DFT results

According to r2SCAN meta-GGA, NbW4Mo5 (P4/mmm) has a volume per atom of 16.0 Å³ per atom.

At the DFT (PBEsol) level, Sc5SeS4 (Immm) shows a ΔH_f of -1.94 eV atom⁻¹.

At the DFT (PBEsol) level, Pt7Ni4 (P-1) (-1% biaxial strain in the (010) plane) shows a volume per atom of 13.4 Å³ per atom.

At the r2SCAN meta-GGA level, orthorhombic Sn4Se3Te (Cmmm, No. 65) shows a longest center-to-vertex distance in the Se coordination polyhedron of 3.055 Å.

At the DFT (PBEsol) level, orthorhombic Co2TiB4 (Immm, No. 71) shows a computed band-gap energy of 0.00 eV.

At the r2SCAN meta-GGA level, cubic CsAsCl6 (F-43m, No. 216) shows an isotropic Poisson ratio (VRH) of 0.328, a longitudinal acoustic velocity (polycrystalline average) of 1.924 km s⁻¹, a v_t (polycrystal) of 0.973 km s⁻¹ and a θ_D^el of 100.2 K.

At the optB88-vdW level, La3Co7Pd2 (R-3m) (remark: doubtful: it includes the strain energy of another functional's geometry) shows a ΔH_f of -0.13 eV atom⁻¹.

According to Stillinger-Weber (force field), tetragonal Hg5SeTe4 (I-4m2, No. 119) has a lowest zone-centre optic mode frequency (negative when imaginary) of 29.92 cm^-1.

According to r²SCAN+D3(BJ), triclinic C34H30N4S2 (P-1, No. 2) has a longest center-to-vertex distance in the H coordination polyhedron of 1.097 Å.

At the MACE-MPA-0 (machine-learned potential) level, tetragonal Ag6CaGe2 (P4/mmm, No. 123) shows a polycrystalline shear modulus in the Voigt-Reuss-Hill approximation of 20.65 GPa, a polycrystalline Young's modulus (Hill) of 56.24 GPa, an elastic constant C11 of 96.13 GPa, an elastic constant C12 of 37.56 GPa, an elastic constant C13 of 65.07 GPa and an elastic constant C33 of 91.43 GPa.

At the HSE06+BSE level, tetragonal SO3 (P-42_1c, No. 114) (under 4 GPa pressure) shows a binding energy of the first direct exciton of 1.960 eV, a photon energy of the first optically allowed exciton resonance of 6.143 eV and a refractive index at 589 nm including excitonic effects of 1.748.

According to rMS-RPBEl, rhombohedral TiMn2ZnO6 (R3, No. 146) (ε_biax = -1.5% in the (0001) plane) has a net magnetization of 0.20 Bohr magnetons per atom.